DFT results

amorphous InGaZnO4 quenched at 270 K/ps, Zn atom (bonded to 4 O; 1.61 Å from the defect) at an O vacancy (charge +2; the missing O was bonded to 1 In, 1 Ga and 2 Zn; nearest metals Zn at 1.6 Å, In at 2.3 Å, Zn at 2.3 Å, Ga at 2.7 Å and In at 3.4 Å) by LAK on r2SCAN geometries (remark: such values missed their lab check; a learned potential made the glass) → quadrupole coupling C_Q of ⁶⁷Zn 20.6 MHz